1. ZnGaON [Pmc21]: AMSET without the carriers' screening of phonons (r²SCAN's bands fitted to HSE06's, with spin-orbit coupling) Fröhlich scattering fraction for holes in the impurity-free crystal at room temperature 67 %, p-type power factor anisotropy at room temperature (AMSET, best-axis peak over worst-axis value at the same doping) 102.0, doping-optimised p-type AMSET power factor along the most favourable axis at room temperature 19.2 μW/(cm K²), σ (p = 10¹⁹ cm⁻³, 300 K, AMSET) 30 S/cm, hole drift mobility μ computed using AMSET at a carrier density of 10¹⁹ cm⁻³ and 300 K 19 cm² V⁻¹ s⁻¹